First-principles data

alpha-BaCaAlF7 by HSE06 -> calculated least direct gap 9.61 eV
P4S5 (space group P21) by HSE06 -> calculated least direct gap 3.23 eV
BaGa2As2 (space group P21/c) by HSE06 -> calculated least direct gap 1.83 eV
ordered Sr0.25Ca0.75O (space group Cmmm) by HSE06 -> calculated least direct gap 5.09 eV
Tl2B2Se7 (space group C2/c) by HSE06 -> calculated least direct gap 2.21 eV, calculated band gap with spin-orbit coupling 2.06 eV
ErBiO3 (space group Ibca) by HSE06 (remark: 4f levels left out) -> calculated least direct gap 3.13 eV, calculated band gap with spin-orbit coupling 2.86 eV
ordered Bi2Te0.5S2.5 (space group P2_1/m) by HSE06 -> calculated least direct gap 1.72 eV
Ra3Sc4O9 (space group R-3m) by HSE06 -> calculated least direct gap 5.21 eV, calculated band gap with spin-orbit coupling 4.99 eV
Sn2O3 (space group R-3) by HSE06 -> calculated least direct gap 3.54 eV, density 5.03 g/cm³, energy above competing phases 47 meV/atom
ordered Mg0.5Zn0.5Se (space group Pmn2_1) by HSE06 -> calculated least direct gap 2.98 eV
Lu2ZrO5 (space group C2/c) by HSE06 -> calculated least direct gap 5.97 eV
Ba2SrTeO6 (space group R-3) by HSE06 -> calculated least direct gap 5.54 eV, density 6.15 g/cm³, energy above competing phases -42 meV/atom